DFT results

TPSS run on tetra-auricupride (AuCu), +1.6% uniaxial strain along [110] finished: DOS within ~0.2 eV of EF = 0.301 states/eV per atom, E_strain = 0.880 meV/atom, uniaxial tensile stress (negative in compression) = 0.203 GPa
HSE06 hybrid DFT run on monoclinic Sn3Ge3STe5 (Cm) finished: computed bandgap = 0.38 eV
r2SCAN+SOC run on tetragonal Zr5Zn2Al (I4/mmm) (remark: doubtful: it includes the strain energy of another functional's geometry) finished: E_f = -0.30 eV atom⁻¹
HSE06 hybrid DFT run on rhombohedral TiSn3S6Se2 (R-3m) (remark: doubtful: it includes the strain energy of another functional's geometry) finished: E_f = -0.61 eV atom⁻¹